Q: What does vdW-DF-C09 give for the NiTiSb(110) surface (space group F-43m, #216) (film 8.3 angstroms in thickness)?
A: The work function is 4.15 eV.

Task: estimate the hybrid DFT (HSE06) result for the (100) surface of Ca2Ir2In (space group P4/mbm) (10.3 Å film).
Answer: work function 2.87 eV